polar o-phase of Hf<sub>0.75</sub>Zr<sub>0.25</sub>O<sub>2</sub> (Pca2₁), cell and ions relaxed to zero stress, single Hf<sub>24</sub>Zr<sub>8</sub>O<sub>64</sub> SQS cell, single-domain state, 1 along the long axis, 3 along P measured from the fluorite phase / r²SCAN (remark: not checked against measurements) / elastic stiffness constant C<sub>11</sub>: 382 GPa / elastic stiffness constant C<sub>22</sub>: 411 GPa / elastic stiffness constant C<sub>33</sub>: 403 GPa / elastic stiffness constant C<sub>23</sub>: 132 GPa / elastic stiffness constant C<sub>13</sub>: 110 GPa / elastic stiffness constant C<sub>12</sub>: 146 GPa
wurtzite GaN doped with 8.33% Gd on the cation sites, (0001) film, biaxial strain ε = -2%, one Ga<sub>44</sub>Gd<sub>4</sub>N<sub>48</sub> quasirandom cell, no domain walls / r2SCAN+rVV10 (remark: not checked against measurements) / elastic stiffness constant C<sub>11</sub>: 344 GPa / elastic stiffness constant C<sub>12</sub>: 159 GPa / elastic stiffness constant C<sub>13</sub>: 120 GPa / elastic stiffness constant C<sub>33</sub>: 371 GPa / elastic stiffness constant C<sub>44</sub>: 78 GPa
wurtzite-type Al<sub>0.75</sub>Sc<sub>0.25</sub>N containing Ge at 6.25% of cation sites and charge-balancing cation vacancies at 2.08% of cation sites, zero stress, one Al<sub>32</sub>Sc<sub>12</sub>Ge<sub>3</sub>N<sub>48</sub> special quasirandom structure (SQS), single-domain / r2SCAN+rVV10 (remark: not checked against measurements) / elastic stiffness constant C<sub>11</sub>: 319 GPa / elastic stiffness constant C<sub>12</sub>: 143 GPa / elastic stiffness constant C<sub>13</sub>: 117 GPa / elastic stiffness constant C<sub>33</sub>: 242 GPa / elastic stiffness constant C<sub>44</sub>: 98 GPa
(Mg, Zr)-codoped w-Al<sub>0.75</sub>Sc<sub>0.25</sub>N with Mg on 2.08% and Zr on 2.08% of cation sites, zero stress, one Al<sub>34</sub>Sc<sub>12</sub>ZrMgN<sub>48</sub> special quasirandom structure (SQS), single-domain / r2SCAN+rVV10 (remark: not checked against measurements) / elastic stiffness constant C<sub>11</sub>: 322 GPa / elastic stiffness constant C<sub>12</sub>: 147 GPa / elastic stiffness constant C<sub>13</sub>: 129 GPa / elastic stiffness constant C<sub>33</sub>: 242 GPa / elastic stiffness constant C<sub>44</sub>: 103 GPa
wurtzite-type AlN containing Si at 6.25% of cation sites and charge-balancing cation vacancies at 2.08% of cation sites, (0001) film, biaxial strain ε = -2%, one Al<sub>44</sub>Si<sub>3</sub>N<sub>48</sub> quasirandom cell, no domain walls / r2SCAN+rVV10 (remark: not checked against measurements) / elastic stiffness constant C<sub>11</sub>: 436 GPa / elastic stiffness constant C<sub>12</sub>: 166 GPa / elastic stiffness constant C<sub>13</sub>: 107 GPa / elastic stiffness constant C<sub>33</sub>: 431 GPa / elastic stiffness constant C<sub>44</sub>: 111 GPa
wurtzite AlN doped with 83.3% Ga on the cation sites, zero stress, one Ga<sub>40</sub>Al<sub>8</sub>N<sub>48</sub> special quasirandom structure (SQS), single-domain / GGA-PBEsol (remark: not checked against measurements) / elastic stiffness constant C<sub>11</sub>: 349 GPa / elastic stiffness constant C<sub>12</sub>: 129 GPa / elastic stiffness constant C<sub>13</sub>: 95 GPa / elastic stiffness constant C<sub>33</sub>: 382 GPa / elastic stiffness constant C<sub>44</sub>: 94 GPa
wurtzite AlN in which Be replaces 18.8% of the cations and 6.25% of the N sites are left vacant for charge compensation, zero stress, one Al<sub>39</sub>Be<sub>9</sub>N<sub>45</sub> special quasirandom structure (SQS), single-domain / HSE (remark: not checked against measurements) / elastic stiffness constant C<sub>11</sub>: 344 GPa / elastic stiffness constant C<sub>12</sub>: 126 GPa / elastic stiffness constant C<sub>13</sub>: 104 GPa / elastic stiffness constant C<sub>33</sub>: 323 GPa / elastic stiffness constant C<sub>44</sub>: 106 GPa
polar o-phase of HfO<sub>2</sub> (Pca2₁), (011) layer strained biaxially by 0%, no domain walls, long axis as 1 and polarization direction as 3, fluorite taken as the nonpolar reference / r2SCAN+rVV10 (remark: not checked against measurements) / elastic stiffness constant C<sub>11</sub>: 414 GPa / elastic stiffness constant C<sub>22</sub>: 420 GPa / elastic stiffness constant C<sub>33</sub>: 408 GPa / elastic stiffness constant C<sub>23</sub>: 135 GPa / elastic stiffness constant C<sub>13</sub>: 121 GPa / elastic stiffness constant C<sub>12</sub>: 160 GPa
wurtzite Al<sub>0.75</sub>Sc<sub>0.25</sub>N doped with 8.33% B on the cation sites, (0001) film, biaxial strain ε = -3%, one Al<sub>32</sub>Sc<sub>12</sub>B<sub>4</sub>N<sub>48</sub> quasirandom cell, no domain walls / r2SCAN+rVV10 (remark: not checked against measurements) / elastic stiffness constant C<sub>11</sub>: 332 GPa / elastic stiffness constant C<sub>12</sub>: 164 GPa / elastic stiffness constant C<sub>13</sub>: 129 GPa / elastic stiffness constant C<sub>33</sub>: 318 GPa / elastic stiffness constant C<sub>44</sub>: 79 GPa
(Ca, V)-codoped w-AlN with Ca on 16.7% and V on 8.33% of cation sites, zero stress, one Al<sub>36</sub>Ca<sub>8</sub>V<sub>4</sub>N<sub>48</sub> special quasirandom structure (SQS), single-domain / r²SCAN (remark: not checked against measurements) / elastic stiffness constant C<sub>11</sub>: 289 GPa / elastic stiffness constant C<sub>12</sub>: 122 GPa / elastic stiffness constant C<sub>13</sub>: 110 GPa / elastic stiffness constant C<sub>33</sub>: 261 GPa / elastic stiffness constant C<sub>44</sub>: 83 GPa
(Zn, Ti)-codoped w-AlN with Zn on 16.7% and Ti on 16.7% of cation sites, (0001) film, biaxial strain ε = -2%, one Al<sub>32</sub>Zn<sub>8</sub>Ti<sub>8</sub>N<sub>48</sub> quasirandom cell, no domain walls / r²SCAN (remark: not checked against measurements) / elastic stiffness constant C<sub>11</sub>: 366 GPa / elastic stiffness constant C<sub>12</sub>: 163 GPa / elastic stiffness constant C<sub>13</sub>: 125 GPa / elastic stiffness constant C<sub>33</sub>: 353 GPa / elastic stiffness constant C<sub>44</sub>: 88 GPa
wurtzite-type Al<sub>0.75</sub>Sc<sub>0.25</sub>N containing Hf at 6.25% of cation sites and charge-balancing cation vacancies at 2.08% of cation sites, (0001) film, biaxial strain ε = -2%, one Al<sub>32</sub>Sc<sub>12</sub>Hf<sub>3</sub>N<sub>48</sub> quasirandom cell, no domain walls / r²SCAN (remark: not checked against measurements) / elastic stiffness constant C<sub>11</sub>: 322 GPa / elastic stiffness constant C<sub>12</sub>: 167 GPa / elastic stiffness constant C<sub>13</sub>: 129 GPa / elastic stiffness constant C<sub>33</sub>: 248 GPa / elastic stiffness constant C<sub>44</sub>: 93 GPa
polar o-phase of Hf<sub>0.5</sub>Zr<sub>0.5</sub>O<sub>2</sub> (Pca2₁), (111) thin film under 0% epitaxial strain, equal biaxial, one Hf<sub>16</sub>Zr<sub>16</sub>O<sub>64</sub> SQS supercell, single-domain, Cartesian 1 along the longest lattice vector of the polar cell, 3 along +P with fluorite as the zero of polarization / r2SCAN+rVV10 (remark: not checked against measurements) / elastic stiffness constant C<sub>11</sub>: 396 GPa / elastic stiffness constant C<sub>22</sub>: 405 GPa / elastic stiffness constant C<sub>33</sub>: 391 GPa / elastic stiffness constant C<sub>23</sub>: 131 GPa / elastic stiffness constant C<sub>13</sub>: 116 GPa / elastic stiffness constant C<sub>12</sub>: 154 GPa
wurtzite Al0.67Sc0.33N with La on 12.5% of the cation sites, stress-free, one quasi-random Al26Sc16La6N48 cell, single domain / GGA-PBEsol (remark: not checked against measurements) / elastic stiffness constant C<sub>11</sub>: 222 GPa / elastic stiffness constant C<sub>12</sub>: 133 GPa / elastic stiffness constant C<sub>13</sub>: 115 GPa / elastic stiffness constant C<sub>33</sub>: 187 GPa / elastic stiffness constant C<sub>44</sub>: 72 GPa
cation-codoped polar orthorhombic HfO<sub>2</sub> containing Ca (3.12% of cation sites) and Nb (6.25% of cation sites), cell and ions relaxed to zero stress, single Hf<sub>29</sub>Nb<sub>2</sub>CaO<sub>64</sub> SQS cell, single-domain state, 1 along the long axis, 3 along P measured from the fluorite phase / r²SCAN (remark: not checked against measurements) / elastic stiffness constant C<sub>11</sub>: 366 GPa / elastic stiffness constant C<sub>22</sub>: 403 GPa / elastic stiffness constant C<sub>33</sub>: 396 GPa / elastic stiffness constant C<sub>23</sub>: 129 GPa / elastic stiffness constant C<sub>13</sub>: 105 GPa / elastic stiffness constant C<sub>12</sub>: 139 GPa
(Zn, Hf)-codoped w-AlN with Zn on 16.7% and Hf on 16.7% of cation sites, (0001) film, biaxial strain ε = -2%, one Al<sub>32</sub>Zn<sub>8</sub>Hf<sub>8</sub>N<sub>48</sub> quasirandom cell, no domain walls / LDA (remark: not checked against measurements) / elastic stiffness constant C<sub>11</sub>: 334 GPa / elastic stiffness constant C<sub>12</sub>: 164 GPa / elastic stiffness constant C<sub>13</sub>: 134 GPa / elastic stiffness constant C<sub>33</sub>: 305 GPa / elastic stiffness constant C<sub>44</sub>: 79 GPa
wurtzite ZnO with Na on 4.17% of the cation sites and Y on 4.17% of the cation sites, stress-free, one quasi-random Zn44Na2Y2O48 cell, single domain / LDA (remark: not checked against measurements) / elastic stiffness constant C<sub>11</sub>: 205 GPa / elastic stiffness constant C<sub>12</sub>: 131 GPa / elastic stiffness constant C<sub>13</sub>: 118 GPa / elastic stiffness constant C<sub>33</sub>: 199 GPa / elastic stiffness constant C<sub>44</sub>: 36 GPa
(Mg, Zr)-codoped w-AlN with Mg on 16.7% and Zr on 16.7% of cation sites, (0001) film, biaxial strain ε = -3%, one Al<sub>32</sub>Mg<sub>8</sub>Zr<sub>8</sub>N<sub>48</sub> quasirandom cell, no domain walls / LDA (remark: not checked against measurements) / elastic stiffness constant C<sub>11</sub>: 320 GPa / elastic stiffness constant C<sub>12</sub>: 162 GPa / elastic stiffness constant C<sub>13</sub>: 129 GPa / elastic stiffness constant C<sub>33</sub>: 298 GPa / elastic stiffness constant C<sub>44</sub>: 72 GPa
polar orthorhombic (Pca21) ZrO2 with Gd on 12.5% of the cation sites and compensating vacancies on 3.12% of the O sites, stress-free, one quasi-random Zr28Gd4O62 cell, single domain, axis 1 the long one and 3 along the polarization as counted from fluorite / LDA (remark: not checked against measurements; a more distorted form of the stress-free polar phase is lower) / elastic stiffness constant C<sub>11</sub>: 308 GPa / elastic stiffness constant C<sub>22</sub>: 374 GPa / elastic stiffness constant C<sub>33</sub>: 387 GPa / elastic stiffness constant C<sub>23</sub>: 145 GPa / elastic stiffness constant C<sub>13</sub>: 134 GPa / elastic stiffness constant C<sub>12</sub>: 153 GPa
Hf<sub>0.5</sub>Zr<sub>0.5</sub>O<sub>2</sub>:Gd (Pca2₁, 18.8% cation-site substitution, 4.69% of O sites vacant for charge balance), cell and ions relaxed to zero stress, single Hf<sub>13</sub>Zr<sub>13</sub>Gd<sub>6</sub>O<sub>61</sub> SQS cell, single-domain state, 1 along the long axis, 3 along P measured from the fluorite phase / r²SCAN (remark: not checked against measurements; the polar phase is strongly distorted; a more distorted form of the stress-free polar phase is lower) / elastic stiffness constant C<sub>11</sub>: 314 GPa / elastic stiffness constant C<sub>22</sub>: 366 GPa / elastic stiffness constant C<sub>33</sub>: 360 GPa / elastic stiffness constant C<sub>23</sub>: 130 GPa / elastic stiffness constant C<sub>13</sub>: 105 GPa / elastic stiffness constant C<sub>12</sub>: 130 GPa
wurtzite GaN with In on 16.7% of the cation sites, (0001) film at -3% biaxial strain, one quasi-random Ga40In8N48 cell, single domain / r2SCAN+rVV10 (remark: not checked against measurements) / elastic stiffness constant C<sub>11</sub>: 376 GPa / elastic stiffness constant C<sub>12</sub>: 174 GPa / elastic stiffness constant C<sub>13</sub>: 115 GPa / elastic stiffness constant C<sub>33</sub>: 427 GPa / elastic stiffness constant C<sub>44</sub>: 79 GPa
(Ca, Hf)-codoped w-AlN with Ca on 8.33% and Hf on 8.33% of cation sites, (0001) film, biaxial strain ε = +1%, one Al<sub>40</sub>Ca<sub>4</sub>Hf<sub>4</sub>N<sub>48</sub> quasirandom cell, no domain walls / r2SCAN+rVV10 (remark: not checked against measurements) / elastic stiffness constant C<sub>11</sub>: 319 GPa / elastic stiffness constant C<sub>12</sub>: 129 GPa / elastic stiffness constant C<sub>13</sub>: 116 GPa / elastic stiffness constant C<sub>33</sub>: 266 GPa / elastic stiffness constant C<sub>44</sub>: 106 GPa
ZrO<sub>2</sub>:Sr (Pca2₁, 6.25% cation-site substitution, 3.12% of O sites vacant for charge balance), (001) thin film under +2% epitaxial strain, equal biaxial, one Zr<sub>30</sub>Sr<sub>2</sub>O<sub>62</sub> SQS supercell, single-domain, Cartesian 1 along the longest lattice vector of the polar cell, 3 along +P with fluorite as the zero of polarization / r2SCAN+rVV10 (remark: not checked against measurements) / elastic stiffness constant C<sub>11</sub>: 236 GPa / elastic stiffness constant C<sub>22</sub>: 313 GPa / elastic stiffness constant C<sub>33</sub>: 312 GPa / elastic stiffness constant C<sub>23</sub>: 95 GPa / elastic stiffness constant C<sub>13</sub>: 73 GPa / elastic stiffness constant C<sub>12</sub>: 70 GPa
HfO<sub>2</sub>:Mg (Pca2₁, 3.12% cation-site substitution, 1.56% of O sites vacant for charge balance), (111) thin film under 0% epitaxial strain, equal biaxial, one Hf<sub>31</sub>MgO<sub>63</sub> SQS supercell, single-domain, Cartesian 1 along the longest lattice vector of the polar cell, 3 along +P with fluorite as the zero of polarization / r²SCAN (remark: not checked against measurements) / elastic stiffness constant C<sub>11</sub>: 365 GPa / elastic stiffness constant C<sub>22</sub>: 401 GPa / elastic stiffness constant C<sub>33</sub>: 403 GPa / elastic stiffness constant C<sub>23</sub>: 129 GPa / elastic stiffness constant C<sub>13</sub>: 106 GPa / elastic stiffness constant C<sub>12</sub>: 137 GPa